First-principles data

ZrBaAs₂O₈ (#12), Ge_As defect, 1-in-8 replacement
functional: BEEF-vdW
total magnetic moment per cell: 1.001 μB
maximum spin magnetic moment on a single atom: 0.629 μB

hexagonal zinc selenide, Ru_Zn defect, 1-in-18 replacement
functional: r²SCAN+rVV10
remark: doubtful: a missing or small moment may come from starting with too little spin, or none
total magnetic moment per cell: 2 μB
maximum spin magnetic moment on a single atom: 1.401 μB

hexagonal magnesium boron nitride, Ti_Mg defect (3-fold site), 1-in-24 replacement
functional: PBEsol
remark: doubtful: the moment doesn't fit the electron count, so bands are partly filled on this k-mesh
total magnetic moment per cell: 0.872 μB
maximum spin magnetic moment on a single atom: 0.366 μB

Ag₃PSe₄ (#31), Ni_Ag defect (site 2 of 2), 1-in-12 replacement
functional: r²SCAN+rVV10
total magnetic moment per cell: 1 μB
maximum spin magnetic moment on a single atom: 0.834 μB

VZrSi₂O₇ (#5), Cuᵢ⁰ defect, cell size N_atoms = 33
functional: PBEsol
total magnetic moment per cell: 7.999 μB
maximum spin magnetic moment on a single atom: 2.485 μB

VZrTe₄, Vac_Te⁰ defect (next to 1 V and 2 Zr) in a sheet, cell size N_atoms = 36
functional: PBEsol
remark: doubtful
total magnetic moment per cell: 8.171 μB

NbVO5 (Pnma), Mn substituting for V, 1 in 4
functional: BEEF-vdW
total magnetic moment per cell: 2 μB
maximum spin magnetic moment on a single atom: 1.438 μB

2H-molybdenum diselenide (#194), Y_Mo defect, 1-in-8 replacement
functional: mBEEF
remark: doubtful: the moment doesn't fit the electron count, so bands are partly filled on this k-mesh
total magnetic moment per cell: 2.889 μB
maximum spin magnetic moment on a single atom: 0.713 μB

Cu₃Ag₃P₂S₈ (#1), Pb_Ag defect (site 3 of 3), 1-in-6 replacement
functional: r²SCAN+rVV10
total magnetic moment per cell: 1 μB
maximum spin magnetic moment on a single atom: 0.201 μB

sodium tantalate (#63), Ta_Na⁰ defect (4-fold site), cell size N_atoms = 40
functional: r2SCAN
remark: doubtful: the moment doesn't fit the electron count, so bands are partly filled on this k-mesh
total magnetic moment per cell: 1.778 μB
maximum spin magnetic moment on a single atom: 1.306 μB

H-type lanthanum disilicate, V_La⁰ defect (site 1 of 4), cell size N_atoms = 44
functional: PBEsol
total magnetic moment per cell: 3 μB
maximum spin magnetic moment on a single atom: 0.451 μB

cubic strontium titanate, Mo_Ti defect, 1-in-8 replacement
functional: TM
remark: doubtful: the moment doesn't fit the electron count, so bands are partly filled on this k-mesh
total magnetic moment per cell: 1.331 μB
maximum spin magnetic moment on a single atom: 0.788 μB

Ge₄Si₇C (#146), V_Si⁰ defect (site 2 of 5), cell size N_atoms = 24
functional: PBEsol
remark: doubtful
total magnetic moment per cell: 0.327 μB
maximum spin magnetic moment on a single atom: 0.059 μB

Cd₃Mg₃S₄Te₂ (#156), Sb_Te defect (next to 3 Cd and 1 Mg), 1-in-8 replacement
functional: TASK
remark: doubtful: the moment doesn't fit the electron count, so bands are partly filled on this k-mesh
total magnetic moment per cell: 0.776 μB
maximum spin magnetic moment on a single atom: 0.207 μB

ZnGa2O4 (Imma), neutral Ga vacancy (4-fold site), 28-atom cell
functional: DD-RSH-CAM
total magnetic moment per cell: 3 μB

Al₅Ga₃As₈ (#8), V_Al⁰ defect (site 2 of 4), cell size N_atoms = 32
functional: PBEsol
remark: doubtful
total magnetic moment per cell: 0.302 μB
maximum spin magnetic moment on a single atom: 0.028 μB

L12-ordered Pt₃Cr, Cu_Cr defect, 1-in-8 replacement
functional: HSE12s
remark: doubtful
total magnetic moment per cell: 26.39 μB

HP-clinoenstatite magnesium metasilicate, B_Si defect, 1-in-8 replacement
functional: r²SCAN+SOC
total magnetic moment per cell: 1 μB
maximum spin magnetic moment on a single atom: 0.673 μB
largest single-atom μ_orb (magnitude): 0.003 μB

Ti3InN (Pm-3m), Sn substituting for In, 1 in 8
functional: PBEsol
remark: doubtful: the moment doesn't fit the electron count, so bands are partly filled on this k-mesh
total magnetic moment per cell: 1.596 μB
maximum spin magnetic moment on a single atom: 0.085 μB

AlBN₂ (#156), Si_B defect, 1-in-9 replacement
functional: PBEsol
total magnetic moment per cell: 1 μB
maximum spin magnetic moment on a single atom: 0.112 μB

cadmium germanium phosphide chalcopyrite, Zr_Cd defect, 1-in-16 replacement
functional: r²SCAN+rVV10
total magnetic moment per cell: 2 μB
maximum spin magnetic moment on a single atom: 0.719 μB

copper cobalt tin selenide (#121), Pb_Cu defect, 1-in-8 replacement
functional: HSE12s
remark: doubtful
total magnetic moment per cell: 0.000 μB
maximum spin magnetic moment on a single atom: 2.633 μB

Ti₂NiO₅ (#63), P_O defect (next to 1 Ni and 3 Ti), 1-in-30 replacement
functional: GAM
total magnetic moment per cell: 11 μB
maximum spin magnetic moment on a single atom: 1.512 μB

RuZrI₆ (#157), Y_Zr defect, 1-in-6 replacement
functional: SCAN+rVV10
total magnetic moment per cell: 1.003 μB
maximum spin magnetic moment on a single atom: 0.219 μB